Calculated properties

## iridium beryllium boride (Ir4BeB3) in I4/mcm
DFT (PBEsol) results
magnetic moment: 0.0 Bohr magnetons per atom

## Sr2La2Mg2TaSbO12 in P2_1
hybrid DFT (HSE06) results
magnetic moment: 0.0 Bohr magnetons per atom

## Sc3Bi2N2 in R-3m
DFT (r2SCAN) results
magnetic moment: 0.0 Bohr magnetons per atom

## hafnium osmium indium antimonide (Hf2Os4InSb) in P4/mmm
DFT (r2SCAN) results
magnetic moment: 0.0 Bohr magnetons per atom

## Zr5Ta4C5N4 in R-3m
DFT (r2SCAN) results
magnetic moment: 0.0 Bohr magnetons per atom

## K4Ba8SbAs3O4 in Pm
r2SCAN+rVV10 results
magnetic moment: 0.0 Bohr magnetons per atom

## calcium gold arsenide (Ca2AuAs2) in P-6m2
DFT (r2SCAN) results
remark: the magnetic order is undecided
magnetic moment: 0.1 Bohr magnetons per atom

## Au-Zn compound Au5Zn in Cmmm
DFT (r2SCAN) results
magnetic moment: 0.0 Bohr magnetons per atom

## barium mercury selenide (BaHgSe2) in Pca2_1
r2SCANh results
magnetic moment: 0.0 Bohr magnetons per atom

## cesium neodymium terbium telluride (Cs2NdTbTe4) in Pmma
DFT (r2SCAN) results
remark: 4f moments left out
magnetic moment: 0.0 Bohr magnetons per atom

## Mo-Ru compound Mo3Ru in Pm-3n
DFT (r2SCAN) results
magnetic moment: 0.0 Bohr magnetons per atom

## hafnium tin nitride (HfSnN2) in R-3m
DFT (r2SCAN) results
magnetic moment: 0.0 Bohr magnetons per atom

## Zn3Be8InTe12 in P1
r2SCANh results
magnetic moment: 0.0 Bohr magnetons per atom

## lead zinc oxide (PbZnO2) in P6_3mc
DFT (r2SCAN) results
magnetic moment: 0.0 Bohr magnetons per atom

## Cu2CdSi2P4 in I-4
r2SCAN+rVV10 results
magnetic moment: 0.0 Bohr magnetons per atom

## tin silicide (SnSi5) in C2/m
r2SCAN+rVV10 results
magnetic moment: 0.0 Bohr magnetons per atom

## Ru-Ir-Zn compound RuIr2Zn9 in P-3m1
DFT (r2SCAN) results
magnetic moment: 0.0 Bohr magnetons per atom

## KYSiS4 in P2_1
r2SCAN+rVV10 results
magnetic moment: 0.0 Bohr magnetons per atom

## sodium bismuth telluride (NaBi2Te4) in R-3m
r2SCAN+rVV10 results
magnetic moment: 0.0 Bohr magnetons per atom

## CuZn6Be6SnS14 in P1
r2SCANh results
magnetic moment: 0.0 Bohr magnetons per atom

## copper rhenium chloride (CuReCl4) in P6_3mc
r2SCAN+rVV10 results
magnetic moment: 0.0 Bohr magnetons per atom

## Mn-Fe-Co compound MnFe5Co6 in Immm
DFT (r2SCAN) results
magnetic moment: 2.4 Bohr magnetons per atom

## NbSb3O8 in P-1
DFT (PBEsol) results
magnetic moment: 0.0 Bohr magnetons per atom

## Pt-Ag-Au compound Pt4Ag3Au5 in P-62m
DFT (r2SCAN) results
magnetic moment: 0.0 Bohr magnetons per atom

## Na2Fe2Co5Ni3P6 in P-4m2
DFT (r2SCAN) results
magnetic moment: 0.0 Bohr magnetons per atom

## LiBaGaN2 in P21/c
r2SCAN+rVV10 results
magnetic moment: 0.0 Bohr magnetons per atom

## Cd3SiO4F2 in Cmc2_1
hybrid DFT (HSE06) results
magnetic moment: 0.0 Bohr magnetons per atom

## Ti2BN in P6_3mc
DFT (r2SCAN) results
magnetic moment: 0.0 Bohr magnetons per atom

## KSbO3-type potassium bismuthate
hybrid DFT (HSE06) results
magnetic moment: 0.0 Bohr magnetons per atom

## Li2MgHfZrN4 in P3m1
DFT (r2SCAN) results
magnetic moment: 0.0 Bohr magnetons per atom

## Ba3Hf2O6(O2) in C2/m
hybrid DFT (HSE06) results
magnetic moment: 0.0 Bohr magnetons per atom

## Fe6GaGe in Fm-3m
DFT (r2SCAN) results
magnetic moment: 1.9 Bohr magnetons per atom